We ran PBEsol on CdGeP2 chalcopyrite and found that its median energy of the optical transitions is 3.493 eV. We ran HSE06 on Ba2SiGeN4 (space group No. 82) and found that its median energy of the optical transitions is 8.445 eV and its energy of mixing from BaSiN2 and BaGeN2 in the I-42d structure is 10.32 meV/atom. We ran r²SCAN on CsNa2CuO2 (space group No. 69) and found that its median energy of the optical transitions is 6.293 eV. We ran r²SCAN on arsenopyrite-type RhP2 (space group No. 14) and found that its median energy of the optical transitions is 3.497 eV. When hexagonal-diamond Ge (space group P63/mmc) is calculated with MGGAC, the median energy of the optical transitions is 4.190 eV. We ran mBJ on Mg2GeO4 (space group I41/amd) and found that its median energy of the optical transitions is 13.55 eV. We ran mBJ on RhPS (space group P213) and found that its median energy of the optical transitions is 3.974 eV. We ran r²SCAN on Mg4Te3SO16 (space group No. 215) and found that its median energy of the optical transitions is 10.31 eV.